methyl-terminated amorphous SiO2 with residual OH (2.8 Si-CH3 and 1.4 OH per nm²), a model of SiOCH, H2 adsorbed on a full inhibitor layer of (diethylamino)trimethylsilane (bound by SiMe3(NEt2) + H* → SiC3H9* + C4H11N; 0.7 per nm²), simulation cell cross-section 1.45 nm² by r²SCAN+rVV10 (remark: one patch of a glass that a learned potential made; the slab may have a lower form) → change in the cell's dipole moment on adsorption (positive if its positive end points outward) 0.00 e Å, zero-point correction to the adsorption energy 0.05 eV, harmonic entropy of adsorption (250 °C, 1 bar) -72 J/(mol K)
β-Si3N4(0001) with 6.0 × 10¹⁴ cm⁻² OH and 6.0 × 10¹⁴ cm⁻² NH, (2,4-dimethylpentadienyl)(ethylcyclopentadienyl)ruthenium adsorbed, simulation cell cross-section 1.50 nm² by r²SCAN+rVV10 (remark: the slab has a lower form) → change in the cell's dipole moment on adsorption (positive if its positive end points outward) 0.77 e Å, zero-point correction to the adsorption energy 0.04 eV, harmonic entropy of adsorption (250 °C, 1 bar) -193 J/(mol K)